{"compound": "diamond (carbon)", "system": "nitrogen–sulfur complex (N_C–S_C), charge +2, spin 1/2, about C3v symmetry, nucleus: S with 3 C at 1.68 Å and 1 N at 1.98 Å, part of the defect, 1.98 Å from the atom with the most spin", "method": "HSE06 hybrid DFT", "C_Q(³³S) [MHz]": 20.6, "EFG asymmetry parameter η": 0.00, "Voronoi spin population of the atom [electrons]": 0.355, "s-projected spin magnetization within the atom's PAW sphere [electrons]": 0.048, "spin-up minus spin-down p occupation in the atom's PAW sphere [electrons]": 0.254, "integrated d spin density inside the atomic PAW sphere [electrons]": 0.010}
{"compound": "zinc oxide (ZnO)", "system": "silver–sulfur complex (Ag_Zn–S_O), charge 0, spin 1/2, about C3v symmetry, nucleus: S with 3 Zn at 2.27 Å and 1 Ag at 2.32 Å, part of the defect, 2.32 Å from the atom with the most spin", "method": "DD-PBE0 on HSE06 geometries", "C_Q(³³S) [MHz]": -20.2, "Voronoi spin population of the atom [electrons]": 0.318}